DFT results

Formula, Space group, System, Method, Remark, Result
pristine monoclinic HfO2(-111), -, "C atom (bonded to H, C and 2 Co) of intact adsorbed dicobalt hexacarbonyl tert-butylacetylene, coverage = 0.76/nm2", r2SCAN on r2SCAN+rVV10 geometries, "at best metastable, as a reacted form is lower", "ground-state Bader charge of C -0.26 e; net Bader charge of the core-ionized carbon atom, core-hole charge included -1.23 e; change in adsorbate Bader electron population from the ground state to the core-hole state (overestimates electron transfer) 0.15"
adsorbate-free Co(0001), -, "C atom (bonded to 2 H, N and C) of intact adsorbed BuNH2, coverage = 1.19/nm2", r2SCAN on r2SCAN+rVV10 geometries, -, ground-state Bader charge of C 0.32 e
α-cristobalite SiO2(101) with 4.9 single silanols per nm², -, "C atom (in C8H23OSb2Si2; bonded to 3 H and Si; one of 6 alike) of the adsorbed product of the step O-Sb(OEt)2* + Sb(SiMe3)3 → O-Sb(OEt)(Sb(SiMe3)2)* + SiMe3(OEt) (earlier: Sb(OEt)3 binds at O-H and loses OEt as EtOH), coverage 0.61 per nm²", r2SCAN on r2SCAN+rVV10 geometries, the product may have lower forms, ground-state Bader charge of C -0.73 e; spread of the C 1s initial-state shifts across like atoms (highest minus lowest) 0.35 eV
pristine AlN(10-10), -, "C atom (bonded to 3 H and N; one of 4 alike) of intact adsorbed Hf(NEtMe)4, coverage = 0.59/nm2", r2SCAN on r2SCAN+rVV10 geometries, "partly dissociated, with a bond stretched by over 18%; at best metastable, as a reacted form is lower", "ground-state Bader charge of C 0.33 e; net Bader charge of the core-ionized carbon atom, core-hole charge included -0.79 e; change in adsorbate Bader electron population from the ground state to the core-hole state (overestimates electron transfer) 0.17; spread of the C 1s initial-state shifts across like atoms (highest minus lowest) 0.81 eV"
"GaN(0001), with OH on three in four of the top Ga atoms and H2O on the rest", -, "C atom (in C5H16NSi, which has no bond to the surface; bonded to 3 H and Si; C-Si 1.87 Å) of reacted SiMe3(NMe2) (turned into C5H16NSi (with H from the slab, with no bond to the surface)), coverage 0.95 per nm²", r2SCAN on r2SCAN+rVV10 geometries, "the slab has an unscreened polarization field; the surface is metastable, as it has a lower form; other products may be lower", "ground-state Bader charge of C -0.74 e; net Bader charge of the core-ionized carbon atom, core-hole charge included -1.38 e; change in adsorbate Bader electron population from the ground state to the core-hole state (overestimates electron transfer) 0.07"
a-Al2O3 (7.2 OH/nm²), -, "C atom (bonded to 3 H and O) of intact adsorbed Hf(MeCp)2Me(OMe), coverage = 0.45/nm2", r2SCAN on r2SCAN+rVV10 geometries, "one small patch, and a learned potential made the glass; the surface is metastable, as it has a lower form; a bond of the surface opens", "ground-state Bader charge of C 0.51 e; net Bader charge of the core-ionized carbon atom, core-hole charge included -0.57 e; change in adsorbate Bader electron population from the ground state to the core-hole state (overestimates electron transfer) 0.08"
hydroxylated anatase TiO2(001) surface (4.7 terminal OH/nm²), -, "C atom (in C7H20NSi, which has no bond to the surface; bonded to 3 H and C; 4.3 Å above the adsorbate-free surface's top heavy atom) of reacted SiMe3(NEt2) (turned into C7H20NSi (with H from the slab, with no bond to the surface)), coverage = 0.78/nm2", r2SCAN on r2SCAN+rVV10 geometries, the real surface's full reconstruction is left out; other products may be lower, "ground-state Bader charge of C 0.07 e; net Bader charge of the core-ionized carbon atom, core-hole charge included -1.13 e; change in adsorbate Bader electron population from the ground state to the core-hole state (overestimates electron transfer) 0.06"
"Si0.5Ge0.5(100)-(2×1), with one H on each dimer atom", -, "C atom (in C9H21O3Ti; bonded to H, O and 2 C; one of 3 alike) of the adsorbed product of the step Si-H* + Ti(OiPr)4 → Si-Ti(OiPr)3* + iPrOH, coverage 0.82 per nm²", r2SCAN on r2SCAN+rVV10 geometries, one random arrangement of the alloy; the product may have lower forms, "ground-state Bader charge of C 0.53 e; net Bader charge of the core-ionized carbon atom, core-hole charge included -0.54 e; change in adsorbate Bader electron population from the ground state to the core-hole state (overestimates electron transfer) 0.20; spread of the C 1s initial-state shifts across like atoms (highest minus lowest) 0.21 eV"
"Si(100)-(2×1), with one OH and one H on each dimer, and every OH on the same side of the row", -, "C atom (in C12H31MoN4; bonded to 3 H and N; C-N 1.46 Å; one of 2 alike) of reacted Mo(NtBu)2(NMe2)2 (turned into C12H31MoN4 (with H from the slab, on O)), coverage 0.42 per nm²", r2SCAN on r2SCAN+rVV10 geometries, "the surface is metastable, as it has a lower form; other products may be lower", "ground-state Bader charge of C 0.41 e; net Bader charge of the core-ionized carbon atom, core-hole charge included -0.77 e; change in adsorbate Bader electron population from the ground state to the core-hole state (overestimates electron transfer) 0.11; spread of the C 1s initial-state shifts across like atoms (highest minus lowest) 0.15 eV"
β-Si3N4(0001) slab terminated by 6.0 NH2 and 6.0 NH per square nanometer of surface, -, "C atom (in a molecule with no bond to the surface; bonded to H, 2 C and Hf; one of 5 alike) of intact adsorbed HfCp(NMe2)3, coverage = 0.67/nm2", r2SCAN on r2SCAN+rVV10 geometries, -, "ground-state Bader charge of C -0.17 e; net Bader charge of the core-ionized carbon atom, core-hole charge included -1.29 e; change in adsorbate Bader electron population from the ground state to the core-hole state (overestimates electron transfer) 0.05; spread of the C 1s initial-state shifts across like atoms (highest minus lowest) 0.09 eV"
"Ru(0001), with a quarter layer of O in hcp hollows (2×2)", -, "C atom (bonded to 3 H and C; 2.6 Å above the adsorbate-free surface's top heavy atom; one of 2 alike) of intact adsorbed SiH2(NEt2)2, coverage 0.57 per nm²", r2SCAN on r2SCAN+rVV10 geometries, "partly dissociated, with a bond stretched by over 18%; at best metastable, as a reacted form is lower; a bond of the surface opens", "ground-state Bader charge of C -0.06 e; net Bader charge of the core-ionized carbon atom, core-hole charge included -1.11 e; change in adsorbate Bader electron population from the ground state to the core-hole state (overestimates electron transfer) 0.37; spread of the C 1s initial-state shifts across like atoms (highest minus lowest) 0.18 eV"
a-InGaZnO4 (6.9 OH/nm²), -, "C atom (in C4H12HfN2; bonded to 3 H and N; one of 4 alike) of the adsorbed product of the step O-H* + O-Hf(NMe2)3* → (O)2Hf(NMe2)2* + HNMe2 (earlier: Hf(NMe2)4 binds at O-H and loses NMe2 as HNMe2), coverage = 0.86/nm2", r2SCAN on r2SCAN+rVV10 geometries, "one small patch, and a learned potential made the glass; the surface is metastable, as it has a lower form; the product may have lower forms", "ground-state Bader charge of C 0.31 e; net Bader charge of the core-ionized carbon atom, core-hole charge included -0.75 e; change in adsorbate Bader electron population from the ground state to the core-hole state (overestimates electron transfer) 0.16; spread of the C 1s initial-state shifts across like atoms (highest minus lowest) 0.27 eV"
4H-SiC, "P63mc, No. 186", "complex of Be at the Si position and Ga at the Si position, 4H polytype, charge -1, on the Si site with 4 C at 1.89 to 1.90 Å, atom: C with 2 Si at 1.83 Å, 1 Be at 1.84 Å and 1 Ga at 2.06 Å, 1.8 Å from the defect", r²SCAN, the ground state's spin is unsure, ground-state Bader charge of C -2.28 e; change in C Bader charge relative to the perfect crystal 0.49 e